Calculated properties

At the r2SCAN ΔSCF on r2SCAN+rVV10 geometries level, an O atom (bonded to H and C; donating an H bond to O) of intact adsorbed acetic acid on amorphous Al2O3 with 7.2 OH per nm² (coverage 0.90 per nm²) (remark: not checked against measurements; one small patch, and a learned potential made the glass; the surface is metastable, as it has a lower form) shows a core-level O 1s binding-energy shift (relative to O bonded to H and C in gaseous AcOH) of -1.01 eV, an initial-state part of the O 1s shift (relative to O bonded to H and C in gaseous AcOH) of 0.35 eV and a final-state (screening) part of the O 1s shift (relative to O bonded to H and C in gaseous AcOH) of -1.36 eV. At the rev-vdW-DF2 level, the band of the antisymmetric N-C stretch of CH3 bonded to N (mixed with the skeletal bend at Hf bonded to three N and O; 3 modes per cell) at the reacting site after the step O-H* + Hf(NMe2)4 → O-Hf(NMe2)3* + HNMe2 on Ge(100)-(2×1) with 0.5 ML OH and 0.5 ML H (one of each on every dimer, OH all on one side of the row) (1.3 nm² cell) (remark: the product may have lower forms) shows a mean length of the stretching bonds of 1.456 Å. At the HSE06 ΔSCF on r2SCAN geometries level, the C_O-Vac_O complex in Hf1 O4 Zr1 (Pc, No. 7) (polar orthorhombic phase, Hf and Zr in alternate (001) planes, charge +2, on the O site with 2 Hf at 2.04 to 2.14 Å and 1 Zr at 2.17 Å and the O site with 2 Zr at 2.03 to 2.16 Å and 1 Hf at 2.13 Å, atom: C with 1 O at 1.57 Å, 1 Zr at 2.17 Å and 2 Hf at 2.17 to 2.32 Å, part of the defect) (remark: such values missed their lab check) shows a core-level C 1s binding-energy shift (relative to C on O's site at charge -2) of 3.26 eV. According to r2SCAN+rVV10//rev-vdW-DF2, the elementary step cyclo[C(C)CHCHCHCH]* + O* -> cyclo[C(C)CCHCHCH]* + OH* on the Ru(0001) surface (remark: the same calculation in rev-vdW-DF2 missed its lab check) has an activation barrier from the separately adsorbed reactants of 1.92 eV. According to scalar-relativistic LDA, an isolated neutral Li–Au atom pair (lowest electronic state found, classical scattering by the repulsive part of the potential, by centre-of-mass energy) (remark: not checked against measurements) has a momentum-transfer cross section (at 100 eV) of 2.17 Å², a momentum-transfer cross section (at 300 eV) of 1.19 Å², a momentum-transfer cross section (at 1000 eV) of 0.542 Å² and a momentum-transfer cross section (at 3000 eV) of 0.230 Å². At the RPBE level, the Σ3 (110) twist grain boundary in rock-salt TiC (remark: not checked against measurements) shows a grain boundary energy of 2.403 J/m². At the rev-vdW-DF2//r2SCAN+rVV10 level, the reaction Ru(tmm)(CO)3 → Ru(tmm)(CO)2* + CO (Ru(tmm)(CO)3 = tricarbonyl(trimethylenemethane)ruthenium) at a full inhibitor layer of 1,3-dimethylimidazol-2-ylidene (bound by IMe + H* → C5H9N2*; 0.7 per nm²) on a-SiO2 (4.1 OH/nm²) (1.45 nm² cell) (remark: not checked against measurements; one patch of a glass that a learned potential made; the slab has a lower form) shows a reaction energy (from the separated reactants to the adsorbed products) of 0.42 eV and a reaction energy (from the separated reactants to the separated products) of 0.61 eV. According to vdW-DF2, SiH3 on clean Co(0001) (coverage 1.19 per nm², intact) has a shortest bond from adsorbate Si to surface Co of 2.29 Å. At the r2SCAN+rVV10 level, pseudomorphic osmium on rhodium (110) (3 monolayers) (remark: the slab's magnetism may be an artefact) shows a work function of 4.72 eV, a shortest distance from the first layer to substrate Rh of 2.67 Å, a Bader charge per atom of the first layer of 0.11 e, a magnitude of the top layer's Hirshfeld spin moment per atom of 0.00 μB and a top layer's d-band centre relative to the Fermi level of -1.77 eV. According to r2SCAN+rVV10 on rescaled rev-vdW-DF2 geometries, atomic phosphorus incorporated interstitially just below the Al-terminated (100) facet of RuAl (1.4 P atoms/nm², most stable site 2.15 to 4.3 Å deep) (remark: the same calculation in rev-vdW-DF2 missed its lab check on pure metals; metastable, as a structure with a displaced host atom lies over 1 eV lower) has an absorption energy (P taken from gaseous PH3 minus 3/2 H2, negative if exothermic) of 2.86 eV and an energy relative to P on the surface of 4.24 eV. At the r2SCAN ΔSCF level, an Al atom (bonded to 3 O at 1.75 to 1.82 Å and 1 N at 1.89 Å; 2.1 Å into the amorphous Al2O3 from the electrode's outer plane) in a stack of amorphous Al2O3 between TiN(001) electrodes (remark: atoms' shifts narrowly missed their lab check; one small model of the interface; the stack has a lower, rebuilt form; the shift's zero is unsure by a few tenths of an eV; the frozen core made Al's shifts 12% off in test molecules) shows a core-level Al 2p binding-energy shift (relative to the mean line 3 to 5.5 Å from the metal in the amorphous Al2O3) of -1.05 eV. At the DFT-r2SCAN level, an O atom (neighbours Ga at 1.94 Å (which has 4 O), Zn at 2.07 Å (4 O), In at 2.08 Å (4 O), Zn at 2.18 Å (4 O)) in amorphous InGaZnO4 with a low mass density of 4.75 g cm⁻³ (defect-free, quenched sample 8) (remark: not checked against measurements; a learned potential made the glass) shows an initial-state O 1s binding-energy shift (relative to its element's mean in the defect-free film) of 0.62 eV. According to rev-vdW-DF2, the dissociation of adsorbed CH3N(CH2)CH2CHN(C)CH3 into adsorbed CH3N(C)CHCH2N(CH2)CH2 and H on the Al/Co-terminated CoAl(110) surface has a C-H distance in the transition state (breaking bond) of 1.52 Å, a magnitude of the transition state's imaginary frequency (rigid slab) of 828 cm-1, a net Bader charge on the adsorbate in the transition state of -1.59 e and a zero-point correction to the forward barrier of -0.17 eV. At the rev-vdW-DF2 level, H2(a) → 2 H(a) over Mo(321) predosed with Si to 16.2 atoms/nm² (1.11 nm² cell) (remark: not checked against measurements) shows a reaction energy (each species adsorbed separately) of -0.26 eV. According to harmonic transition-state theory on RPBE//rev-vdW-DF2, the reaction Al(CH2CHCH2)(N(CH3)2)* → Al(N(CH3)2)* + CH2CHCH2* on Al/Ni-terminated NiAl(110) has a log10 of the forward rate constant in s⁻¹ (200 °C) of 4.3, a log10 of the forward rate constant in s⁻¹ (300 °C) of 5.8, a log10 of the forward rate constant in s⁻¹ (400 °C) of 6.9 and a log10 of the backward rate constant in s⁻¹ (300 °C, per site at unit coverages) of 8.0. According to r2SCAN+rVV10, RuCp2 adsorbed on β-Si3N4(0001) with 6.0 NH2 and 6.0 NH per nm² (coverage 0.67 per nm², intact) has a shortest nonbonded distance from adsorbate Ru to surface H of 3.12 Å and a largest change in Ru-C bond length on adsorption of 0.012 Å. At the harmonic transition-state theory on rev-vdW-DF2 level, CH3C(N)NC(CH2)O(ads) → CH3C(N)NCCH2(ads) + O(ads) on the Cu(111) surface (remark: this method missed its lab check on barriers) shows a log10 of the forward rate constant in s⁻¹ (200 °C) of -1.2, a log10 of the forward rate constant in s⁻¹ (300 °C) of 1.4, a log10 of the forward rate constant in s⁻¹ (400 °C) of 3.2 and a log10 of the backward rate constant in s⁻¹ (300 °C, per site at unit coverages) of 9.7. At the r2SCAN ΔSCF level, a Ti atom (bonded to 6 N at 2.10 to 2.14 Å; 4.2 Å into the electrode from the electrode's outer plane) in a stack of amorphous Ta2O5 between TiN(001) electrodes (remark: atoms' shifts narrowly missed their lab check; one small model of the interface) shows a core-level Ti 2p3/2 binding energy (from the Fermi level, calibrated to one measured line) of 455.10 eV and a core-level Ti 2p binding-energy shift (relative to the mean line inside the electrode) of -0.02 eV. At the PBEsol on r2SCAN+rVV10 geometries level, a short-circuited Pd(001)/KNbO3(001)/Pd(001) capacitor with a tetragonal P4mm film (16 cation planes thick, ending in NbO2 below and KO above, fcc Pd strained to fit the film, abrupt single-domain model, polarized toward the top interface, reached by spontaneous reversal from the opposite polarity) (remark: the same calculation in HSE06 missed its lab check; carriers spilled into the film in r2SCAN+rVV10, so barriers and fields reflect a pinned band edge, not the interface) shows an electron barrier (interface that the polarization points away from) of -0.15 eV, an electron barrier (interface that the polarization points toward) of 0.30 eV, a hole barrier (interface that the polarization points away from) of 1.70 eV and a hole barrier (interface that the polarization points toward) of 1.25 eV. At the scalar-relativistic r2SCAN level, an isolated neutral H–Ar atom pair (lowest electronic state found) shows a highest occupied orbital energy (2 Å apart) of -6.61 eV, a highest occupied orbital energy (2.2 Å apart) of -7.15 eV, a highest occupied orbital energy (2.4 Å apart) of -7.51 eV and a highest occupied orbital energy (2.6 Å apart) of -7.74 eV. According to PBE0-D3(BJ) on r2SCAN+rVV10 geometries, the reaction Si-O + H2O → Si-OH + H-O of one molecule with one Si-O bond in non-crystalline Si2N2O (at one 1.67 Å bond picked for a low product, with the attacked Si bonded to 2 O and 2 N, and the leaving O to 2 Si at an angle of 89° to the bond) (remark: the same calculation in r2SCAN+rVV10 missed its lab check on reaction energies; a learned potential made the glass; other bonds change too) has a reaction energy (from the free gas and the empty glass, negative if favourable) of -0.92 eV. At the r2SCAN with semicore states level, the 72 In atoms in amorphous In2O3 (a-In2O3) (defect-free, quenched sample 1) (remark: such values missed their lab check, which had only other elements; a learned potential made the glass) shows a mean size of the quadrupole coupling C_Q of ¹¹⁵In (over all) of 214 MHz, a mean size of the quadrupole coupling C_Q of ¹¹⁵In (over the 35 bonded to 5 O) of 234 MHz and a mean size of the quadrupole coupling C_Q of ¹¹⁵In (over the 35 bonded to 6 O) of 195 MHz. At the LDA on r2SCAN+rVV10 geometries level, N-doped 180° (100) domain wall (N on the O site) in the polar orthorhombic Pca2_1 phase of ZrO2 (with the tetragonal pattern kept and the polar layers in register, charge -1, defect at (0.25, 0.75, 0.25) of the non-polar parent's cell, 3-fold O site, one defect per 51 Å² of wall) (remark: not checked against measurements; uncorrected for its images' field, which can attract the wall) shows a size of its energy difference between the two domains of 0.005 eV. According to G0W0@r2SCAN + r2SCAN+rVV10 relaxation energies, the Al_i defect in h-BN (P6_3/mmc, No. 194) (remark: a lower state may be missing; an unsure finite-size correction; the host's gap may be too narrow; not converged with the cell's size; not checked against measurements) has a transition level above valence band (+3/+1) of 1.91 eV. At the ωB97X-D3(BJ) level, gaseous TaH2Cl⁻ (quartet, anion of: chlorodihydridotantalum) (remark: a ground state's spin is unsure) shows a Hirshfeld charge on the Ta atom of -0.15 e, a Hirshfeld charge on each H atom of -0.24 e, a Hirshfeld charge on the Cl atom of -0.37 e, a Hirshfeld spin population on the Ta atom of 2.80, a Hirshfeld spin population on each H atom of 0.05 and a Hirshfeld spin population on the Cl atom of 0.09. According to LAK on r2SCAN geometries, an In atom (neighbours O at 2.12, 2.16, 2.20, 2.23 and 2.25 Å; nearest metal Ga at 3.04 Å; 2.1 Å from the defect) with the most spin in its sphere at an O vacancy (charge +1; the missing O was bonded to 1 In and 2 Ga; nearest metals Ga at 2.0 Å, In at 2.1 Å, Ga at 2.6 Å, Ga at 2.9 Å and In at 3.6 Å) in amorphous In-Ga oxide (In:Ga = 2:1) (remark: a learned potential made the glass; the structure isn't a minimum in HSE06; it may ionize in a larger cell; this form is never the stable one in HSE06) has a net s spin on the atom (in its PAW sphere) of 0.078 electrons, a net p spin on the atom (in its PAW sphere) of 0.048 electrons and a net d spin on the atom (in its PAW sphere) of 0.008 electrons. At the r2SCAN-D4//ωB97X-D3(BJ) level, the ionizing collision of an electron with a free CI4 molecule producing CI3 + I⁺ + 2e shows a thermochemical threshold energy at 0 K of 11.71 eV. According to RPBE//PBE0-D3(BJ), the gas-phase reaction RuCp2 → Ru(cyclo[CCHCHCHCH])Cp + H (remark: not checked against measurements) has a reaction enthalpy at 298 K of 440.8 kJ/mol. At the LAK on r2SCAN geometries level, InAs (F-43m) at a substitutional Cd doping level of 2.8×10²⁰ cm⁻³ (In-site dopant fraction x = 1.56%) (periodic array of neutral dopants, at the undoped r2SCAN+rVV10 lattice, no spin-orbit coupling) (remark: not checked against measurements) shows a number of free holes per dopant of 1. According to PBE0-D3(BJ)//ωB97X-D3(BJ), the gas-phase dissociative ionization e⁻ + Mo(C2Me2)(CO)4 → Mo(C2Me2)(CO)3⁺ + CO + 2 e⁻ (C2Me2: 2-butyne) (remark: not checked against measurements) has a thermochemical threshold energy at 0 K of 8.92 eV. According to transition-state theory on HSE06-D3(BJ)//r2SCAN+rVV10, the reaction Si2H6(g) → SiH3* + SiH3* (dissociative adsorption; SiH3 goes to the Si atom and SiH3 to the Ge atom) at two neighbouring rebonded atoms at a step's foot (bare Si and bare Ge) on otherwise H-terminated Si(001)-(2×1) with rebonded SB steps (4.73 nm² cell) (remark: r2SCAN+rVV10 missed its lab check on barriers) has a log10 of the rate of crossing the barrier in s⁻¹ (from the gas at 1 Torr, per free site, 400 °C) of 4.0, a log10 of the rate of crossing the barrier in s⁻¹ (from the gas at 1 Torr, per free site, 600 °C) of 3.6, a log10 of the rate of crossing the barrier in s⁻¹ (from the gas at 1 Torr, per free site, 800 °C) of 3.4, a log10 of the rate of crossing the barrier in s⁻¹ (from the gas at 1 Torr, per free site, 1000 °C) of 3.2, a log10 of the rate constant of crossing the barrier in s⁻¹ (from the adsorbed state, 400 °C) of 9.5 and a log10 of the rate constant of crossing the barrier in s⁻¹ (from the adsorbed state, 600 °C) of 10.1. According to B3LYP-D4/C-PCM, the fourth transition state in the aqueous cleavage of the Si-N bond of Si(NH2)F2-N(SiH3)2 (a cluster model of silicon nitride) by water (3 further explicit waters, in pure water, associative path; at this point: 3 H transfers) has a Si-N distance (bond to the leaving group) of 1.900 Å and a magnitude of the imaginary frequency of 602 cm-1.